Computed values

With DD-PBE0 on HSE06 geometries, we obtain for the Sc<sub>Si</sub>–Ti<sub>Si</sub> center in 4H-carborundum [P6<sub>3</sub>mc, no. 186] (4H polytype, charge 0, spin 1/2, on the quasi-cubic site of Si and the quasi-cubic site of Si, about C1 symmetry, nucleus: Si with 4 C at 1.87 to 1.88 Å, 1.87 Å from the atom with the most spin) (remark: the isotropic part lacks core polarization) an isotropic ²⁹Si hyperfine coupling a of 25.6 MHz and an axial ²⁹Si hyperfine coupling b (A∥ = a + 2b) of 0.76 MHz. Calculations on the point defect Zn<sub>i</sub> in zinc-blende Si<sub>0.5</sub>Ge<sub>0.5</sub> [F-43m, no. 216] (an ordered alloy, charge +1, spin 1/2, about Td symmetry, nucleus: Si with 4 Ge at 2.40 Å, 7.22 Å from the atom with the most spin, mean of 4 alike) with r2SCAN on HSE06 geometries (remark: the isotropic part lacks core polarization) yield an isotropic ²⁹Si hyperfine coupling a of -4.98 MHz and an axial ²⁹Si hyperfine coupling b (A∥ = a + 2b) of 0.00 MHz. With DD-PBE0 on HSE06 geometries, we obtain for the point defect Al<sub>Si</sub> in zircon-type ZrSiO<sub>4</sub> (charge 0, spin 1/2, about Cs symmetry, nucleus: Si with 4 O at 1.62 to 1.63 Å, 3.3 Å from the atom with the most spin) (remark: a lower, rearranged state exists; the isotropic part lacks core polarization) an isotropic ²⁹Si hyperfine coupling a of 1.42 MHz and an axial ²⁹Si hyperfine coupling b (A∥ = a + 2b) of -0.33 MHz. With HSE06, we obtain for Ni on Si's site in Si2N2O [Cmc21] (charge +1, spin 5/2, about C1 symmetry, nucleus: Si with 1 O at 1.61 Å and 3 N at 1.70 to 1.75 Å, 3.06 Å from the atom with the most spin) (remark: the isotropic part lacks core polarization) an isotropic ²⁹Si hyperfine coupling a of 4.15 MHz and an axial ²⁹Si hyperfine coupling b (A∥ = a + 2b) of -0.27 MHz. Calculations on the S<sub>N</sub>–Si<sub>Al</sub> center in aluminium nitride (AlN) (charge +1, spin 1/2, about Cs symmetry, nucleus: Si with 3 N at 1.77 to 1.78 Å and 1 S at 2.30 Å, part of the defect and with the most spin) with HSE06 (remark: the isotropic part lacks core polarization) yield an isotropic ²⁹Si hyperfine coupling a of -292 MHz and an axial ²⁹Si hyperfine coupling b (A∥ = a + 2b) of -44.5 MHz. Calculations on the Se<sub>Si</sub>–H<sub>i</sub> center in elemental silicon (Si) (charge 0, spin 1/2, about C3v symmetry, nucleus: Si with 4 Si at 2.35 to 2.36 Å, 3.76 Å from the atom with the most spin, mean of 6 alike) with HSE06 (remark: the cell is far too small for this state; the isotropic part lacks core polarization) yield an isotropic ²⁹Si hyperfine coupling a of -20.8 MHz and an axial ²⁹Si hyperfine coupling b (A∥ = a + 2b) of -0.93 MHz. With HSE06, we obtain for the B<sub>Si</sub>–Mg<sub>Si</sub> center in beta-trisilicon tetranitride (charge -2, spin 1/2, about Cs symmetry, nucleus: Si with 4 N at 1.73 to 1.77 Å, 3.19 Å from the atom with the most spin, mean of 2 alike) (remark: the isotropic part lacks core polarization) an isotropic ²⁹Si hyperfine coupling a of 3.00 MHz and an axial ²⁹Si hyperfine coupling b (A∥ = a + 2b) of -0.64 MHz. Calculations on the Zr<sub>Si</sub>–O<sub>i</sub> center in low quartz (silicon(IV) oxide) (charge +1, spin 1/2, about C1 symmetry, nucleus: Si with 4 O at 1.60 to 1.62 Å, 3.61 Å from the atom with the most spin) with PBEsol on HSE06 geometries (remark: the isotropic part lacks core polarization) yield an isotropic ²⁹Si hyperfine coupling a of 1.04 MHz and an axial ²⁹Si hyperfine coupling b (A∥ = a + 2b) of -0.29 MHz. Calculations on the B<sub>Si</sub>–Ti<sub>Hf</sub> center in zircon-type hafnium(IV) silicate (charge 0, spin 1/2, about Cs symmetry, nucleus: Si with 4 O at 1.62 to 1.64 Å, 3.14 Å from the atom with the most spin) with HSE06 (remark: a lower, rearranged state exists; the isotropic part lacks core polarization) yield an isotropic ²⁹Si hyperfine coupling a of 1.44 MHz and an axial ²⁹Si hyperfine coupling b (A∥ = a + 2b) of -0.41 MHz.